Calculated properties

| Formula | Symmetry | Case | Theory | Remark | Result |
|---|---|---|---|---|---|
| gaseous NbCl4(OtBu) | - | name: (tert-butoxo)tetrachloroniobium | ωB97M-V//ωB97X-D3(BJ) | - | Cl 3p component of the MO emptied upon vertical ionization 100 %; RMS radius of the orbital vacated by vertical ionization 2.4 Å |
| B1 magnesium oxide | - | Mn incorporated on the Mg sublattice (MnMg), Q = +1, spin-2 state, approximately tetragonal D4h symmetry | PBEsol on HSE06 geometries | - | combined contribution of all magnesium atoms to the net spin magnetisation 0.03 electrons; combined contribution of all manganese atoms to the net spin magnetisation 3.59 electrons; combined contribution of all oxygen atoms to the net spin magnetisation 0.37 electrons |
| 4H-silicon carbide | P63mc, hexagonal | S–Ti complex (SC–TiSi), 4H polytype, charge 0, spin 1, on the quasi-cubic site of C and the quasi-cubic site of Si, about C3v symmetry, nucleus: Ti with 4 C at 2.05 to 2.50 Å and 1 S at 2.31 Å, part of the defect and with the most spin | HSE06 | transition-metal guests' couplings missed their lab check; much of the isotropic part may be the PAW potential's error; the orbital term is left out, and may be large | ⁴⁷Ti hyperfine matrix eigenvalue with the smallest absolute value 15.3 MHz; principal titanium-47 hyperfine parameter of intermediate magnitude 29.3 MHz; ⁴⁷Ti hyperfine matrix eigenvalue with the largest absolute value 29.3 MHz; core-polarization (CP) term of the ⁴⁷Ti contact hyperfine interaction 32.8 MHz |
| monoclinic (P21/c) HfO2 with Y on 6.25% of the cation sites, Ce on 3.12% of the cation sites and compensating vacancies on 1.56% of the O sites | - | stress-free, one quasi-random Hf29Y2CeO63 cell | LDA | - | average clamped static dielectric constant 18.0; lowest principal static dielectric constant at constant strain 15.3; ε2^S (static, ε1^S ≤ ε2^S ≤ ε3^S, principal values) 18.7; highest principal component of the static clamped-strain permittivity 20.1 |
| thermal ALD of Ti5Si3 on Si/Ti-terminated Ti5Si3(0001) from Ti(CH3)2Cp2, then SiH3CH3 | - | doses: 10 Pa for 2 s then 100 Pa for 10 s, with 5 s purges | a mean-field microkinetic model on optB88-vdW//rev-vdW-DF2 (worse than guessing on published processes) | this model missed its lab check; the model has no sink for the precursor's carbon, so any that stays limits growth; saturation is unsure, as dense layers rebuild the surface; no growth of Ti5Si3, with solid TiC favoured; that may be false, as this functional puts deposition too far uphill | net number of Si atoms deposited per unit area per cycle at 100 °C 0.00 atoms/nm²; net number of Ti atoms deposited per unit area per cycle at 100 °C 0.00 atoms/nm²; net number of Si atoms deposited per unit area per cycle at 200 °C 0.0067 atoms/nm²; net number of Ti atoms deposited per unit area per cycle at 200 °C 0.00 atoms/nm² |
| O-doped cubic BN (F-43m) with 3.12% of the N sites substituted (2.7×10²¹ cm⁻³) | - | neutral dopants in a periodic supercell, undoped r2SCAN lattice parameters, without SOC | TASK on r2SCAN geometries | not checked against measurements; the mass is rough, as the band is strongly mixed | relative band velocity at EF (doped/undoped, with the dopant-array band-folding correction) 0.97 |
| amorphous In-Ga-Zn oxide (In:Ga:Zn = 3:2:1) | - | O atom (bonded to 2 In and 1 Ga at 1.84 to 2.22 Å), defect-free, quenched sample 6 | LAK on r2SCAN geometries | such values missed their lab check; a learned potential made the glass | nuclear quadrupole coupling constant C_Q of ¹⁷O 5.15 MHz |
| Se at the Σ9 (114)[1-10] symmetric tilt grain boundary in bcc Mo | - | most stable interstitial site, one solute atom per 0.84 nm² | r²SCAN | this method missed its lab check | ΔE_seg (bulk Mo substitutional reference, negative = exothermic segregation) -1.68 eV |